Formula; Space group; System; Functional; Remark; Conduction-band effective mass [m₀]
W₂SeTe₃; No. 12; -; LDA; -; 0.49
Sn7ZnO8; Cm; sheet, 2 layers; PBE+D3(BJ); -; 0.62
ZrWN₂O₂; No. 12; -; BLYP; -; 0.63
Na2TeO3; P-3; -; r2SCAN; -; 1.09
LuYO₃; No. 12; -; r2SCAN; -; 0.82
Ag₂Bi₂TeSCl₄; No. 38; -; PBEsol; -; 0.32
Na₂Li₂InVO₆; No. 8; -; PBE+U; doubtful; 4.29
Sn₂SSe; No. 26; 2D form, 2-layer stack; rev-vdW-DF2; -; 0.17
ZrSe2; -; sheet; GFN1-xTB (tight binding); -; 0.89
silicon(IV) sulfide; No. 14; 2D form, 2-layer stack; r2SCAN+rVV10; doubtful; 0.92
Li₂CuAgGa₄S₈; No. 38; -; PBE+D3(BJ); -; 0.22
Li₄H₈O₄IBr₂Cl; No. 6; -; PBEsol; -; 0.38
Ag₁₀P₂S₈ICl₃; No. 8; -; r2SCAN; -; 0.24
SnGeSSe; No. 26; 2D form, 3-layer stack; LDA; -; 0.47
In₄Se₃S; No. 6; -; LDA; doubtful: the gap is so narrow that the bands may be inverted; 0.06
Cs₄NaLiSb₂Cl₁₂; No. 139; -; PBEsol; -; 0.22
WMoO₆; No. 26; -; r2SCAN; -; 0.88
Ga₅AlAs₆; No. 21; -; r2SCAN; -; 0.07
SnGe2SeTe2; P3m1; -; PBE; -; 0.21
ZrSnHf₂Si₄O₁₆; No. 71; -; r2SCAN; -; 0.79
Hf2N2ClBr; R3m; -; r2SCAN+rVV10; -; 0.90
Ba₂SnTiO₆; No. 38; -; PBE; -; 0.40
SnGeSi6O16; C2; -; PBE+D3(BJ); -; 0.88
Li6AsPO8; Pm; -; PBE; -; 0.76